## C5H5CuN6O [P2_1/c]
r2SCAN+rVV10 results
mean electron effective mass: 2.80 m_e

## WMg2Li3O6 [C2/m]
r2SCAN+U results
mean electron effective mass: 4.00 m_e

## PbAs2O6 [P-31m]
r²SCAN results
mean electron effective mass: 0.39 m_e

## TaBi2LiS6 [R3]
r²SCAN results
mean electron effective mass: 1.00 m_e